DFT results

Fe6OF11 (P1) | r²SCAN+U | d_NN(Fe–O): 1.82 Å | d_NN(Fe–F): 1.98 Å
SrCdP4O12 (P21/c) | r2SCAN | hydrostatic bulk modulus: 51.8 GPa
CoNiPd2 (P4/mmm) | r2SCAN | Co 3d partial density of states at the Fermi level per eV per Co atom: 1.19 | Ni 3d partial density of states at the Fermi level per eV per Ni atom: 2.07 | Pd 4d partial density of states at the Fermi level per eV per Pd atom: 0.54
fluorcaphite (SrCa4(PO4)3F) | r2SCAN | electric field gradient (EFG) V_zz at fluorine nuclei: -1.94 ×10²¹ V/m² | EFG asymmetry parameter η at the F site: 0.00
Rb2NaInAs2 (Ibam) | r²SCAN+rVV10 | d_NN(In–As): 2.73 Å | d_NN(Na–As): 2.99 Å | d_NN(Rb–As): 3.53 Å
Hf2FePd (P4/mmm) | r2SCAN | electric field gradient (EFG) V_zz at palladium nuclei: -6.23 ×10²¹ V/m² | EFG asymmetry parameter η at the Pd site: 0.00 | Pd NQCC (absolute value): 99.4 MHz | highest-frequency Pd NQR line: 29.8 MHz
NaSnP (P3m1) | r²SCAN+rVV10 | energy separation between the two highest valence bands: 0.44 eV
TlIn2NpBr6 (R3) | r²SCAN+U | d_NN(Np–Br): 2.89 Å | d_NN(In–Br): 3.21 Å | d_NN(Tl–Br): 3.27 Å